Task: estimate the PBE result for Ce2NAs [P3m1].
Answer: calculated bandgap 0.00 eV

Q: What does PBEsol0 give for Sb4Al2P3As3 [P3m1]?
A: The calculated bandgap is 1.00 eV.

Q: What does r2SCAN give for Mg5ZnSe6 [P4/mmm]?
A: The calculated bandgap is 1.06 eV.

Q: What does PBEsol give for HfVH3 [Cmcm]?
A: The calculated bandgap is 0.00 eV.